PBE gives Ga2CO (space group P3m1) a D(E) averaged from about 0.2 eV below to about 0.2 eV above EF of 0.121 states/eV per atom.